PET-OMat-S (machine-learned potential) run on indium monosulfide (Pnnm), silicon incorporated on the sulfur sublattice (Si_S), substitution level 1/16 finished: substitution energy = 2.3 eV